Task: estimate the r²SCAN+D3(BJ) result for NbWMoS6 in No. 8.
Answer: ΔH_f -1.12 eV per atom

Task: estimate the r²SCAN result for Pb2LaNbO6 in No. 87.
Answer: ΔH_f -2.39 eV per atom

Q: What does SevenNet-0 (machine-learned potential) give for Hf3Si4C7 in R3m?
A: The ΔH_f is -0.19 eV per atom.

Task: estimate the LDA result for TiNH in No. 216.
Answer: ΔH_f -1.15 eV per atom

Q: What does HSE06 give for In2Al2NP3 in No. 38?
A: The ΔH_f is -0.40 eV per atom.

Task: estimate the r²SCAN result for W6GeSi2 in No. 189.
Answer: ΔH_f 0.12 eV per atom

Q: What does HSE06 give for MoMgZn2 in No. 123 (remark: doubtful: it includes the strain energy of another functional's geometry)?
A: The ΔH_f is 0.13 eV per atom.

Q: What does PET-OMat-S (machine-learned potential) give for Ga3BSb4 in No. 160?
A: The ΔH_f is 0.11 eV per atom.

Task: estimate the SevenNet-0 (machine-learned potential) result for ZnGeO3 ilmenite.
Answer: ΔH_f -1.59 eV per atom

Q: What does PET-OMat-S (machine-learned potential) give for LuTi2InC in P4/mmm?
A: The ΔH_f is -0.51 eV per atom.

Task: estimate the HSE06 result for AgBiO2 in P21/m (remark: doubtful: it includes the strain energy of another functional's geometry).
Answer: ΔH_f -0.76 eV per atom

Q: What does SevenNet-0 (machine-learned potential) give for Sn7STe6 in No. 166?
A: The ΔH_f is -0.33 eV per atom.

Task: estimate the SevenNet-l3i5 (machine-learned potential) result for Y2ScNiCu2Al3 in No. 38.
Answer: ΔH_f -0.53 eV per atom

Q: What does PET-MAD-S 1.6 (machine-learned potential) give for Mo8Pd in No. 139?
A: The ΔH_f is 0.06 eV per atom.

Task: estimate the optB88-vdW result for MoRuAg in No. 107.
Answer: ΔH_f 0.32 eV per atom

Q: What does r²SCAN+D3(BJ) give for In2GaAlP4 in No. 25 (remark: doubtful: it includes the strain energy of another functional's geometry)?
A: The ΔH_f is -0.46 eV per atom.